Simulation summary

Compound & Symmetry & Theory & Lowest optical phonon at the zone centre (negative if imaginary) [cm⁻¹] \\
\hline
tetragonal LaPdPb2Si & I4mm, #107 & HSE06 & 57.14 \\